DFT results

DFT-r2SCAN run on Rh3Pt4As4P10 [P2_1/c, no. 14] finished: formation energy = -0.7 eV atom⁻¹
r²SCAN, against HSE06's band edges run on Ca2Sc2O5 [Pnma, no. 62], N dopant on an O site finished: donor depth below E_c = 3.93 eV, acceptor ionization energy = 1.96 eV, deepest-level depth for N = 1.96 eV
DFT-r2SCAN run on Co4GeSi7 [Fd-3m, no. 227] finished: shear modulus = 75 GPa, elastic modulus (E) = 198 GPa
DFT-r2SCAN run on KAgAl3 [I4mm, no. 107], (101) surface finished: surface energy γ = 0.6 J/m2
DFT-r2SCAN run on HfZr2N4 [Cmcm, no. 63] finished: crystal density = 8.14 g/cm3, signed distance to the hull of all other phases (positive above) = 59 meV/atom, cohesion energy = 7.04 eV atom⁻¹
r²SCAN+rVV10 run on CsK7Si8 [P4122] finished: mean atomic volume = 30 A^3/atom
DFT-r2SCAN run on LiCaAlN2 [P2_1/c, no. 14] finished: mean atomic volume = 11 A^3/atom
r²SCAN, against HSE06's band edges run on rubidium orthovanadate [Pnma, no. 62], H interstitial finished: donor depth below E_c = 1.77 eV, acceptor ionization energy = 3.74 eV, distance of the deepest charge transition level from the closer band edge = 1.77 eV, E_f(H_i⁺) at the VBM referenced to H2(g) = -1.99 eV
DD-r²SCANH with spin-orbit coupling run on Hf3SnO7 [P2_1/c, no. 14] finished: calculated VBM–CBM gap = 3.7 eV
r²SCAN+rVV10 run on pyrochlore-type lanthanum zirconate, (110) surface finished: surface energy γ = 1.5 J/m2
DFT-r2SCAN run on MnCoNiSi [F-43m, no. 216] finished: highest magnetic moment on any atom = 3.55 Bohr magnetons, volume magnetization μ_0M = 1.50 T, unsigned degree of spin polarisation at E_F = 7 %, lowest energy among non-FM spin configurations, referenced to FM = 103 meV per magnetic atom
DFT-r2SCAN run on Ca4GeSe5 [P21/m] finished: crystal density = 4.06 g/cm3, signed distance to the hull of all other phases (positive above) = 30 meV/atom, cohesion energy = 4.37 eV atom⁻¹